Computed values

| Formula | Symmetry | Case | Theory | Remark | Result |
|---|---|---|---|---|---|
| BHCl2* dissociation to BCl2* + H* at the (0001) surface of cobalt | - | - | optB88-vdW//rev-vdW-DF2 | the same calculation in rev-vdW-DF2 missed its lab check | activation barrier relative to the adsorbed reactant 0.29 eV; ETS − E(gas-phase reactant) -1.26 eV |
| the gas-phase ligand exchange Cu(Me-amd) + AlCl3 → CuCl + Al(Me-amd)Cl2 | - | Me-amd: N,N'-dimethylacetamidinate | transition-state theory with Eckart tunneling on ωB97M-V//ωB97X-D3(BJ) | not checked against measurements; in ωB97M-V at 300 °C it's limited by collisions, so only an upper bound; overstated, as the saddle lies below the reactants; the pair may be trapped as a complex | decadic logarithm of the reaction rate constant in cm³ per molecule per second at 100 °C in the high-pressure limit -9.6; decadic logarithm of the reaction rate constant in cm³ per molecule per second at 200 °C in the high-pressure limit -9.5; decadic logarithm of the reaction rate constant in cm³ per molecule per second at 300 °C in the high-pressure limit -9.5; decadic logarithm of the reaction rate constant in cm³ per molecule per second at 400 °C in the high-pressure limit -9.5 |
| gaseous ZrCl3(OCH2CF3) | - | - | PBE0-D3(BJ) | - | Zr-Cl bond distance, center to ligand 2.330 Å; Zr-O bond distance, center to ligand 1.883 Å; intrinsic atomic orbital (IAO) charge of the central Zr atom 1.37 e; QTAIM atomic charge q(Zr) at the central atom 2.46 e |
| Cu4CsSe3 | P4/mmm, tetragonal | r2SCAN structure | PBEsol + Boltzmann transport with a constant relaxation time | the same calculation in r2SCAN missed its lab check on Hall coefficients for a constant mean free path; so anisotropic that a polycrystal's value can lie far from the mean | ordinary RH at 295 K (H ∥ a, low-field limit, negative if electron-like) 8.64 ×10⁻¹⁰ m³/C; ordinary Hall resistivity per unit field ρH/B at 295 K for weak B along c (negative for electron-like conduction) 3.66 ×10⁻¹⁰ m³/C; orientationally averaged weak-field ordinary Hall coefficient at 295 K 6.98 ×10⁻¹⁰ m³/C |
| gas-phase dissociative ionization e⁻ + SnMe3(SiH3) → SnMe3⁺ + SiH3 + 2 e⁻ | - | - | PBE0-D3(BJ)//ωB97X-D3(BJ) | not checked against measurements | thermodynamic threshold energy at 0 K 9.11 eV |
| 4H-SiC | - | F_C defect, on the hexagonal site of C, net spin 1 μB at charge 0 and 0 μB at charge -1, in a metastable form at charge 0 | HISS + one-dimensional multiphonon theory with HSE06 coupling | such values missed their lab check badly, and real capture can be far faster | electron capture cross section by direct multiphonon emission at 300 K for the defect in charge state 0 2.6e-14 cm² |
| OH-terminated amorphous SiO2 (4.1 OH nm⁻²) | - | reaction O-H* + Ru(tmm)(CO)3 → O-Ru(CO)3(tmm·H)* (Ru(tmm)(CO)3 = tricarbonyl(trimethylenemethane)ruthenium) at a full inhibitor layer of HCOOH (bound by HCOOH + OH* → CHO2* + H2O; 4.1 per nm²), less one molecule per cell,, 1.45 nm² cell, gas at 10 Pa | transition-state theory on HSE06-D3(BJ)//r²SCAN+rVV10 | not checked against measurements; one patch of a glass that a learned potential made; the product can fall back, so it assumes a further step that takes 1 s; the slab has a lower form; with estimated vibrations | log10(net TOF / s⁻¹) at 150 °C, without competing reactions -16.1; log10(net TOF / s⁻¹) at 250 °C, without competing reactions -15.8; log10(net TOF / s⁻¹) at 350 °C, without competing reactions -15.6 |
| gas-phase dissociation Mo(NtBu)2(NH2)2⁻ → Mo(NtBu)2(NH2)⁻ + NH2 | - | - | ωB97M-V//ωB97X-D3(BJ) | not checked against measurements | 0 K dissociation energy 2.78 eV |
| gas-phase ligand exchange Ru(C2H5)Cp(CO)2 + AlI3 → RuCpI(CO)2 + Al(C2H5)I2 | - | - | PBE0-D3(BJ)//ωB97X-D3(BJ) | not checked against measurements | singlet TS enthalpy relative to isolated reactants (T = 298 K) 13.2 kJ mol⁻¹ |
| Si-Si bond oxidation by H2O2 in water (silicon cluster model Si(OH)3-SiH3) | - | 6 further explicit waters, etchant at 1 mol/L, multistep oxidation | ωB97M-V/SMD//B3LYP-D4 | this method missed its lab check | electronic energy change on forming the reactant complex from the isolated reactants -48.6 kJ mol⁻¹; electronic energy ΔE of transition state 1 (hydrogen transfer and Si–O bond formation) referenced to the free reactants 8.7 kJ mol⁻¹; electronic energy of the intermediate (IM, adduct) relative to the separated-reactant asymptote -1.2 kJ mol⁻¹; electronic energy of the second transition state relative to the separated reactants (Si-O forms, Si-Si breaks, O-O breaks and 2 H transfers) 30.3 kJ/mol; Eel(product complex) − Eel(separated reactants) -603.5 kJ mol⁻¹ |
| bare Ir(111) | - | surface Ir atom (bonded to 9 Ir, and to Si of the adsorbate; 0.1 Å above the adsorbate-free surface's top heavy atom) beside intact adsorbed SiHCl3, coverage 0.98 per nm² | PBEsol ΔSCF on r²SCAN+rVV10 geometries | its lab check passed, but had no case like this; partly dissociated, with a bond stretched by over 18%; at best metastable, as a reacted form is lower | Fermi-referenced Ir 4f7/2 XPS binding energy calibrated to a single measured peak 60.48 eV; ΔBE(Ir 4f7/2) vs. the substrate peak -0.33 eV |
| CH3N(CH3)CHC(CH3)O adsorbed on Ni-terminated δ-Ni2Si(100) (axes b < a < c) | - | - | r²SCAN+rVV10//rev-vdW-DF2 | the same calculation in rev-vdW-DF2 missed its lab check | ΔE_form (ref. CH4(g), H2O(g), NH3(g), H2(g)) 4.07 eV |
| gaseous VO(OMe)3⁺ | - | doublet, cation of: trimethoxooxovanadium | ωB97X-D3(BJ) | - | Hirshfeld charge on V 0.70 e; Hirshfeld charge q of the O atom bonded only to the central V -0.24 e; minimum Hirshfeld charge of any OMe ligand 0.07 e; maximum Hirshfeld charge among the OMe ligands 0.41 e; integrated spin density on the V atom (Hirshfeld partitioning) -0.04; spin population (Hirshfeld) of the terminal oxygen attached to the central vanadium 0.00 |
| fluorine-functionalized amorphous Al2O3 at a coverage of 7.2 F/nm² | - | reaction [C6H7N]* + MoO2Cl2 → [C6H7N]·MoO2Cl2 at a full inhibitor layer of aniline (bound by aniline → aniline*; 0.9 per nm²), 1.11 nm² cell | r²SCAN+rVV10 | one patch of a glass that a learned potential made; the slab has a lower form | Bader partial charge on the reacting Al atom in the transition-state structure 2.59 e; Bader partial charge on the reacting N atom in the transition-state structure -1.27 e; Bader partial charge on the reacting Mo atom in the transition-state structure 2.48 e |
| W(110) (clean surface) | - | MoCl5 adsorbed, 1.13 nm² cell | transition-state theory on r²SCAN+rVV10 | a lower, reacted state exists | Arrhenius E_des for intact molecular desorption at 250 °C 6.68 eV; log10 of the desorption prefactor of the molecularly adsorbed species in s⁻¹ at 250 °C 18.2; common logarithm of k_des in s⁻¹ for the molecularly adsorbed species leaving intact at 150 °C -61.3; common logarithm of k_des in s⁻¹ for the molecularly adsorbed species leaving intact at 250 °C -46.1; common logarithm of k_des in s⁻¹ for the molecularly adsorbed species leaving intact at 350 °C -35.8; common logarithm of k_des in s⁻¹ for the molecularly adsorbed species leaving intact at 450 °C -28.4 |
| gas-phase reaction As(NMe2)3 → AsH(NMe2)2 + MeN=CH2 | - | - | ωB97M(2)//PBE0-D3(BJ) | not checked against measurements | heat of reaction at 298 K (ΔH, negative if exothermic) 103.6 kJ mol⁻¹ |